Calculated properties

According to RPBE ΔSCF on r2SCAN+rVV10 geometries, an O atom (in C9H9O3Ru; bonded to C; O-C 1.17 Å; one of 2 alike) of the adsorbed product of the step Ru(dmbd)(CO)3 → C9H9O3Ru* + H* (Ru(dmbd)(CO)3 dissociates at a C-H bond of one of the diene's methyls; dmbd = 2,3-dimethylbutadiene) on adsorbate-free Pt(111) (adsorbed at a surface density of 0.94 × 10¹⁴ per cm²) (remark: not checked against measurements; the program warned about the relaxation's electronic state; the product may have lower forms) has a ΔBE(O 1s) vs. O bonded to C in Ru(dmbd)(CO)3(g) (adsorbate-free surface work function added) of -2.34 eV.

According to HSE06 on r2SCAN geometries, an In atom (bonded to 6 O at 2.10 to 2.43 Å) (the lower in coupling of 2 such) in amorphous InGaZnO4 (defect-free, quenched sample 6) (remark: such values missed their lab check, which had only other elements; a learned potential made the glass) has a quadrupole coupling constant C_Q of ¹¹⁵In of -176 MHz.